Compound; Symmetry; Theory; K0 [GPa]
MnFeGa₂; I4/mmm, no. 139; DFT-r2SCAN; 121
FeB-type EuCu; -; DFT-r2SCAN; 38
Ga₁₀Si₂O₁₉; Pm, no. 6; DFT-r2SCAN; 98
CuV5O12; C2; DFT-r2SCAN; 73
RbGaSe₂; C2/c, no. 15; r2SCAN+rVV10; 18
Ba₅P₄; Cmce, no. 64; r2SCAN+rVV10; 39
HfVMo; Imma, no. 74; DFT-r2SCAN; 184
Sr₄SnN₄; P1̄, no. 2; r2SCAN+rVV10; 77
stannite-type Cu₂ZnSiTe₄; -; DFT-r2SCAN; 57
CsCl-type LaCd; -; DFT-r2SCAN; 47
Ba₄Nb₄O₁₁; P4/mmm, no. 123; DFT-r2SCAN; 162
PtSnTe; P2₁3, no. 198; r2SCAN+rVV10; 112
CeHfO₄; C2/c, no. 15; DFT-r2SCAN; 152
Ag₃Zn; Cmce, no. 64; DFT-r2SCAN; 104
CuGeAsTe; Pmn21; r2SCAN+rVV10; 66
CuAlOS; P2₁/c, no. 14; DFT-r2SCAN; 58